{"compound": "[Ru(C2H3N3)2(OH)(H2O)3]2+ in water", "system": "octahedral, doublet, ligand bound by 2 ring N, protonated at ring N ×2; ligand, in any protonation state: 1,2,4-triazole", "method": "B3LYP-D4/C-PCM with no outer waters", "highest ν_harm [cm⁻¹]": 3799}